Computed values

Compound & Symmetry & Functional & Result \\
\hline
monoclinic GeSi$_{2}$As$_{3}$ & C2/m & r²SCAN+rVV10 & valence-band density-of-states effective mass 2.0 m₀; N$_{V}$ (300 K) 7.3e+19 cm^-3; energy separation ΔE to the next valence band 0.37 eV \\
triclinic C$_{20}$H$_{16}$Cl$_{2}$N$_{2}$O$_{4}$Zn$_{2}$ & P-1 & r²SCAN+rVV10 & valence-band density-of-states effective mass 15 m₀; N$_{V}$ (300 K) 1.5e+21 cm^-3; energy separation ΔE to the next valence band 0.00 eV \\
orthorhombic CoWTeO$_{6}$ & P2$_{1}$2$_{1}$2 & r²SCAN+U+rVV10 & valence-band density-of-states effective mass 4.4 m₀; N$_{V}$ (300 K) 2.3e+20 cm^-3; valence-band separation E$_{v1}$ − E$_{v2}$ within the VBM spin channel 0.29 eV \\
monoclinic CH$_{3}$KO$_{4}$S & P2$_{1}$/c & r²SCAN+rVV10 & valence-band density-of-states effective mass 12 m₀; N$_{V}$ (300 K) 1e+21 cm^-3; energy separation ΔE to the next valence band 0.00 eV \\
GaAl2Te3 & C2/m & r²SCAN+rVV10 & valence-band density-of-states effective mass 1.4 m₀; N$_{V}$ (300 K) 4.1e+19 cm^-3; energy separation ΔE to the next valence band 0.04 eV \\
orthorhombic tantalum(IV) selenide & Fmm2 & r²SCAN+rVV10 & valence-band density-of-states effective mass 5.5 m₀; N$_{V}$ (300 K) 3.2e+20 cm^-3; valence-band separation E$_{v1}$ − E$_{v2}$ within the VBM spin channel 0.14 eV \\
C17H11NdO11 & P-1 & r²SCAN+rVV10 & valence-band density-of-states effective mass 9.2 m₀; N$_{V}$ (300 K) 7.1e+20 cm^-3; energy separation ΔE to the next valence band 0.00 eV \\
orthorhombic NaTl$_{2}$F$_{3}$ & Immm & r²SCAN+rVV10 & valence-band density-of-states effective mass 1.9 m₀; N$_{V}$ (300 K) 6.7e+19 cm^-3; energy separation ΔE to the next valence band 0.12 eV \\